Computed values

## Lu6Ni9Zn14 (Fm-3m, no. 225), temperature: 800
PET-MAD results
mean linear thermal expansion from 300 K to 800 K in dynamics under a universal potential: 17.6 10⁻⁶/K
largest less least expansion among the cell's axes, from 300 K to 800 K, in dynamics under a universal potential: 0.0 10⁻⁶/K

## KAgTe2 (P4/nmm, no. 129), temperature: 800
PET-MAD results
mean linear thermal expansion from 300 K to 800 K in dynamics under a universal potential: 47.7 10⁻⁶/K
largest less least expansion among the cell's axes, from 300 K to 800 K, in dynamics under a universal potential: 10.0 10⁻⁶/K

## KMnO4 (potassium permanganate) (Pnma, no. 62), temperature: 800
PET-MAD results
mean linear thermal expansion from 300 K to 800 K in dynamics under a universal potential: 78.8 10⁻⁶/K
largest less least expansion among the cell's axes, from 300 K to 800 K, in dynamics under a universal potential: 118.1 10⁻⁶/K

## Mn2CrF6 (P21), temperature: 800
PET-OMat results
mean linear thermal expansion from 300 K to 800 K in dynamics under a universal potential: 12.7 10⁻⁶/K

## TlAlSi2Te6 (P1, no. 1), temperature: 800
PET-MAD results
mean linear thermal expansion from 300 K to 800 K in dynamics under a universal potential: 16.9 10⁻⁶/K
largest less least expansion among the cell's axes, from 300 K to 800 K, in dynamics under a universal potential: 2.5 10⁻⁶/K

## CaTiN2 (P2/c, no. 13), temperature: 800
PET-MAD results
mean linear thermal expansion from 300 K to 800 K in dynamics under a universal potential: 13.1 10⁻⁶/K
largest less least expansion among the cell's axes, from 300 K to 800 K, in dynamics under a universal potential: 2.7 10⁻⁶/K